Simulation summary

compound & space group & case & method & result \\
\hline
Ca$_6$Pd$_5$ & C2/m & Cu incorporated on the Pd sublattice (site 1 of 3), 1 out of 15 & DFT (r2SCAN) & N(E) within ~0.4 eV of E$_F$ 0.370 states/eV per atom \\
β1-Cu$_3$Al & Fm-3m & - & SCAN & N(E) within ~0.4 eV of E$_F$ 0.254 states/eV per atom \\
MnFe & P-6m2 & Cr incorporated on the Fe sublattice, 1 out of 18 & r2SCAN+rVV10 & N(E) within ~0.4 eV of E$_F$ 1.132 states/eV per atom \\
MoAl$_5$ & P6$_3$22 & Li incorporated on the Al sublattice (site 2 of 3), dopant: Li, 10% & AM05 & N(E) within ~0.4 eV of E$_F$ 0.508 states/eV per atom \\
Ca$_2$Cu$_3$Ge & P6$_3$/mmc & Si incorporated on the Ge sublattice, 1 out of 6 & DFT (r2SCAN) & N(E) within ~0.4 eV of E$_F$ 0.393 states/eV per atom \\
Sr$_3$In$_8$Sn$_3$ & C2/m & neutral In vacancy defect (5-fold site), supercell size: 28 atoms & SOGGA & N(E) within ~0.4 eV of E$_F$ 0.432 states/eV per atom \\
NiAl$_3$ & Pnma & Fe incorporated on the Al sublattice (3-fold site), dopant: Fe, 8.33% & DFT (PBEsol) & N(E) within ~0.4 eV of E$_F$ 0.297 states/eV per atom \\
Sr$_2$AuCu$_3$Sn$_4$ & P-4m2 & neutral Sn vacancy defect (site 1 of 3), supercell size: 30 atoms & optPBE-vdW & N(E) within ~0.4 eV of E$_F$ 0.434 states/eV per atom \\
ScZr$_2$P & Cmcm & Se incorporated on the P sublattice, 1 out of 6 & hybrid DFT (HSE06) & N(E) within ~0.4 eV of E$_F$ 0.616 states/eV per atom \\
Zr$_2$ZnGa$_3$ & R-3m & neutral Zr vacancy defect, supercell size: 24 atoms & BEEF-vdW & N(E) within ~0.4 eV of E$_F$ 0.452 states/eV per atom \\
κ-Co3AlC & Pm-3m & - & SOGGA & N(E) within ~0.4 eV of E$_F$ 0.712 states/eV per atom \\
La$_2$CrAl$_3$ & P6$_3$/mmc & - & N12 & N(E) within ~0.4 eV of E$_F$ 0.801 states/eV per atom; spin polarisation in the vicinity of the Fermi level -7.71 %; max. atomic spin moment m$_s$ 2.752 μ_B \\
YFeC & P4$_2$/mmc & La incorporated on the Y sublattice, 1 out of 8 & BLYP & N(E) within ~0.4 eV of E$_F$ 0.838 states/eV per atom; spin polarisation in the vicinity of the Fermi level -32.96 %; total spin magnetic moment of the cell 8.248 μ_B; max. atomic spin moment m$_s$ 1.204 μ_B \\
Hf2ZrTaS8 & C2/m & neutral S vacancy (next to 2 Hf and 1 Zr), 36-atom cell & vdW-DF-cx & N(E) within ~0.4 eV of E$_F$ 0.380 states/eV per atom \\
ZrTi$_4$Ir & C2/m & Ag incorporated on the Ti sublattice (13-fold site), 1 out of 24 & hybrid DFT (HSE06) & N(E) within ~0.4 eV of E$_F$ 0.609 states/eV per atom \\
MgZn$_4$ & C2/m & neutral Zn vacancy defect, supercell size: 30 atoms & DFT (r2SCAN) & N(E) within ~0.4 eV of E$_F$ 0.305 states/eV per atom \\